Computed values

formula; system; method; remark; IR band intensity per simulation cell (electric field along the surface normal) [km/mol]
H-covered Si(001)-2×1; "band of the bend of SiH bonded to three Si (mixed with the rock of BH2 bonded to Ge and Si; the lower in wavenumber of 2 such; one mode per cell) at the reacting site after the step BH3(g) + H* → BH2* + H2(g) (at a surface Ge atom next to Si), 2.4 nm² cell"; PBEsol; "not checked against measurements; the product may have lower forms"; 0.1
amorphous SiO₂ with 4.1 OH/nm²; "band of the rock of CH3 bonded to N (the 3rd highest in wavenumber of 4 such; one mode per cell) at the reacting site after the step O-H* + O-Hf(C5H5)(NMe2)2* → (O)2Hf(C5H5)(NMe2)* + HNMe2 (earlier: HfCp(NMe2)3 binds at O-H and loses NMe2 as HNMe2), slab model with a cell area of 1.5 nm²"; r²SCAN+rVV10; "not checked against measurements; one small patch, and a learned potential made the glass; the product may have lower forms"; 0.1
(101̄0) surface of β-Si₃N₄ bearing 4.5 NH₂ and 4.5 NH per square nanometer; "band of the wag of NH2 bonded to Si (mixed with the motion of the slab's own bonds; Si-N stretch of NH2 bonded to Si; 6 modes per cell), slab model with a cell area of 1.3 nm²"; rev-vdW-DF2; "not checked against measurements; less sure, as it couples to atoms that were held"; 180